Computed values

crystal & space group & system & theory & remark & result \\
\hline
Ca$_2$Pt$_4$CuGe$_3$ & P-4m2 & neutral platinum-site vacancy (V$_\text{Pt}$) (site 3 of 3), 30-atom host supercell & DFT-r2SCAN & - & density of states within about 0.4 eV of the Fermi level 0.461 states/eV per atom \\
SrMgPdSi$_2$ & I-4m2 & neutral palladium-on-magnesium antisite defect (Pd$_\text{Mg}$), 25-atom host supercell & WC & - & density of states within about 0.4 eV of the Fermi level 0.405 states/eV per atom \\
Y2Ir3GaSi4 & C222 & Pb substituting for Si (site 3 of 3), 1 in 12 & DFT-PBEsol & - & density of states within about 0.4 eV of the Fermi level 0.460 states/eV per atom \\
Cr$_2$Ni$_{13}$ & P-1 & neutral nickel-site vacancy (V$_\text{Ni}$) (site 7 of 7), 30-atom host supercell & DFT (LDA) & - & density of states within about 0.4 eV of the Fermi level 1.625 states/eV per atom; net spin moment of the cell 0.001 μB; largest spin moment on one atom 0.000 μB \\
Hf$_5$Si$_3$ & P6$_3$/mcm & potassium substituting for hafnium (K$_\text{Hf}$) (15-fold site), 1 in every 20 substituted & r2SCAN+rVV10 & - & density of states within about 0.4 eV of the Fermi level 0.462 states/eV per atom \\
In5Ga2Sn4 & C2/m & neutral In vacancy (9-fold site), 33-atom cell & HISS & - & density of states within about 0.4 eV of the Fermi level 0.400 states/eV per atom \\
SrZn$_3$Ga$_9$ & P-1 & neutral gallium-site vacancy (V$_\text{Ga}$) (next to 8 Ga, 2 Sr and 2 Zn), 26-atom host supercell & DFT-r2SCAN & - & density of states within about 0.4 eV of the Fermi level 0.335 states/eV per atom \\
BaIr & P63/mmc & neutral Ir vacancy (site 1 of 2), 32-atom cell & MS0 & - & density of states within about 0.4 eV of the Fermi level 1.102 states/eV per atom \\
Ti$_5$WMn$_4$ & P4/mmm & neutral titanium-site vacancy (V$_\text{Ti}$) (8-fold site), 40-atom host supercell & DFT-r2SCAN & doubtful: the cells may be in different spin or electronic states, so their differences needn't come from the stated change & density of states within about 0.4 eV of the Fermi level 0.909 states/eV per atom \\
MnAu$_7$ & I4/mmm & - & HSEsol & - & density of states within about 0.4 eV of the Fermi level 0.264 states/eV per atom; largest spin moment on one atom 4.615 μB \\
LaPt$_3$B & P4mm & gold substituting for platinum (Au$_\text{Pt}$) (9-fold site), 8.33% Au-doped & DFT-HSE06 & - & density of states within about 0.4 eV of the Fermi level 0.258 states/eV per atom \\
Zr$_2$MoN$_3$ & C2/m & neutral zirconium-site vacancy (V$_\text{Zr}$) (site 1 of 2), 36-atom host supercell & HSE12s & - & density of states within about 0.4 eV of the Fermi level 0.279 states/eV per atom \\